According to AM05, monoclinic Sr₄Ga₂SiGeN₂ [Pm, no. 6] (remark: doubtful: it includes the strain energy of another functional's geometry) has a Sr₂GaGeN–Sr₂GaSiN mixing energy (P21/m endmembers as reference) of 0.200 meV/atom.